Simulation summary

BeYGe2 (Cmcm, #63), (131) surface plane | r2SCAN+rVV10 | work function 4.1 eV
Be6Cu (R-3, #148) | r²SCAN | volume 8 Å³/atom
Ba3YRuO6 (R-3c) | r²SCAN | volume 16 Å³/atom
Ni2B (I4/mcm) | the RPA on formation and cohesion (on r2SCAN's orbitals) | formation energy by the RPA -0.22 eV per atom | cohesive energy by the RPA 4.92 eV per atom; vs measured: formation enthalpy -63.8 kJ/mol (tetragonal, 298 K)
InZnCdOF5 (Pna21, #33) | r2SCAN+rVV10 | electrons' distance to the next band at their edge 1.10 eV | holes' least distance to the next band, among the states near their edge 0.00 eV | hole mass in the lightest direction 11.17 mₑ | distance from the holes' edge to the other spin's 0.00 eV | holes' distance to the next band at their edge 0.01 eV
Be2GeS4 (Pmn21, #31) | DD-r2SCANH with spin-orbit coupling | excess of the least direct gap over the band gap by DD-r2SCANH 0.24 eV
SnSc2S4 (Fd-3m, #227) | HSE06 | theoretical least direct gap 1.66 eV | density 3.30 g/cm³ | energy above competing phases 87 meV/atom
Al7Mg2O (R-3m, #166), spin-orbit: if heavy | r²SCAN | phonon-limited resistivity at 300 K along the best direction in r2SCAN, with any correction for spin-orbit coupling 5.10 μΩ cm | ratio of the highest to the lowest resistivity by direction in r2SCAN, with any correction for spin-orbit coupling 10.45 | phonon-limited resistivity at 77 K by Ziman's formula in r2SCAN, with any correction for spin-orbit coupling 0.76 μΩ cm | rise of the phonon-limited resistivity with temperature at 300 K in r2SCAN, with any correction for spin-orbit coupling 0.394 % per K | Drude lifetime of the electrons at 300 K in r2SCAN, with any correction for spin-orbit coupling 12.5 fs | plasma energy in r2SCAN, with any correction for spin-orbit coupling 7.32 eV
Al2LiPS2 (I-4m2, #119) | r²SCAN | net moment 0.0 μB/atom
Pd2Li2H3 (P4/mmm, #123), spin-orbit: if heavy | linear response in r2SCAN | electron-phonon coupling λ 0.64
ScBeAs (P-6m2) | r2SCAN+rVV10 | density 4.76 g/cm³ | cohesive energy 4.58 eV/atom | states at Fermi level 0.10 per eV per atom
LiHf2Ta3P6 (P63/mcm), (11-20) surface | r²SCAN | work function 3.7 eV
Ti5Zr3Bi8O28 (P1, #1) | r2SCANh | static permittivity 56
Si11As4 (P-3m1, #164), (0001) surface plane | r²SCAN | surface energy 0.0 J/m2
Ca3Li2O4 (R-3m, #166), temperature: 300, grain: 20 | Boltzmann equation in r2SCAN | mean lattice thermal conductivity at 300 K by the Boltzmann equation in r2SCAN 10.57 W/(m K) | lattice thermal conductivity in its worst direction at 300 K by the Boltzmann equation in r2SCAN 9.45 W/(m K) | ratio of the best direction's lattice thermal conductivity to the worst's at 300 K by the Boltzmann equation in r2SCAN 1.18 | mean width of the phonons, as a share of their frequency, at 300 K by the Boltzmann equation in r2SCAN 2.28 % | share of the lattice thermal conductivity that is tunnelling between modes at 300 K by the Boltzmann equation in r2SCAN 4.63 % | mean lattice thermal conductivity in r2SCAN at 300 K in grains of 20 nm 5.2 W/(m K)
Li4NaF5 (R-3m, #166) | r²SCAN | volume 9 Å³/atom
Zn4Rb3As4Br (P4/mmm, #123) | phonons alone in r2SCAN, at 300 K | mean free path of electrons at 300 K in r2SCAN 10.7 nm
NbIrTi6O16 (C2, #5) | r2SCAN+U | theoretical band gap 1.1 eV
titanium(III) oxyfluoride (P4/mmm, #123) | r2SCAN, from the optical spectrum | plasma energy of the free electrons 4.89 eV
Sn4TiZr3O12 (R3m, #160) | HSE06 | static permittivity 28
CuRhTe2 (P-3m1), (10-10) surface | r²SCAN | work function 5.0 eV
Ru3Ba2O9 (I23, #197), (110) surface plane | r²SCAN | surface energy 0.9 J/m2
MoTi2C2N (P63/mmc, #194), (20-21) surface plane | r²SCAN | surface energy 2.4 J/m2
BaB6O4N4 (Pmna, #53), spin polarisation off | HSE06 | theoretical band gap 4.7 eV